First-principles data

Formula, Space group, Method, Result
tetragonal Ta5Nb3, "P4/mmm, #123", r2SCAN meta-GGA, lowest plasmon 13.68 eV
tetragonal Pt5SnP, "P4/mmm, #123", r2SCAN meta-GGA, lowest plasmon 18.24 eV; width of hyperbolic range 0.00 eV
tetragonal Mn3Co, "I4/mmm, #139", r2SCAN meta-GGA, lowest plasmon 14.53 eV; width of hyperbolic range 0.00 eV
WNiP, P-62m, r2SCAN meta-GGA, lowest plasmon 23.52 eV; width of hyperbolic range 0.00 eV
orthorhombic TaRhP, "Pnma, #62", r2SCAN meta-GGA, lowest plasmon 21.73 eV; width of hyperbolic range 0.00 eV
hexagonal Laves phase TaCr2, -, r2SCAN meta-GGA, lowest plasmon 21.02 eV; width of hyperbolic range 0.00 eV
orthorhombic Ta4NbRh, "Cmmm, #65", r2SCAN meta-GGA, lowest plasmon 14.91 eV
rhombohedral NbVC2, "R-3m, #166", r2SCAN meta-GGA, lowest plasmon 23.93 eV
hexagonal K2Ag, "P6/mmm, #191", r2SCAN meta-GGA, lowest plasmon 1.02 eV; interband onset 1.15 eV; width of clear window above plasmon 0.13 eV
Nb2C, P-3m1, r2SCAN meta-GGA, lowest plasmon 18.94 eV; width of hyperbolic range 0.00 eV
cubic Co21B6Sb2, "Fm-3m, #225", r2SCAN meta-GGA, lowest plasmon 21.46 eV; plasmonic quality −ε1/ε2 at 633 nm 0.05
2H Cu3Al martensite, -, r2SCAN meta-GGA, lowest plasmon 14.21 eV
monoclinic RhPt3Sb4, "P2/m, #10", r2SCAN meta-GGA, lowest plasmon 17.48 eV
tetragonal Rh4Pt2In2B, "I4/mmm, #139", r2SCAN meta-GGA, lowest plasmon 21.78 eV; width of hyperbolic range 0.00 eV
tetragonal Cu3Se2, "P-421m, #113", r2SCAN meta-GGA, lowest plasmon 17.31 eV; width of hyperbolic range 0.00 eV
cubic Rh7Sn, "Fm-3m, #225", r2SCAN meta-GGA, lowest plasmon 20.13 eV